First-principles data

According to PET-MAD-S 1.6 (machine-learned potential), a neutral vacancy on the aluminum sublattice (V_Al) (site 1 of 3) in Y₂Pt₃AuAl₄ (No. 115) (supercell size: 30 atoms, reference: pure elements) has an energy of formation of 2.57 eV.

According to AK13, a lithium-for-aluminum substitution (Li_Al) (15-fold site) in Fe₃Al₂Si₃ (No. 2) (1-in-8 replacement) (remark: doubtful: the moment doesn't fit the electron count, so bands are partly filled on this k-mesh) has a net spin magnetization integrated over the cell of 1.713 Bohr magnetons and a maximum local spin moment of 1.070 Bohr magnetons.

At the r²SCAN+D4 level, the (100) facet of FrAuSe (No. 63) (film 14.6 angstroms in thickness) shows a calculated Eg^dir of 1.970 eV.

According to optB86b-vdW, a phosphorus-for-carbon substitution (P_C) in PbCO₂Cl (No. 12) (1-in-8 replacement) (remark: doubtful: it includes the strain energy of another functional's geometry) has a substitution energy of 0.21 eV.